With DFT-r2SCAN, we obtain for CsCr5S8 [C2/m] (remark: without LO-TO splitting) a maximum zone-center phonon frequency (no LO-TO splitting) of 369 cm-1.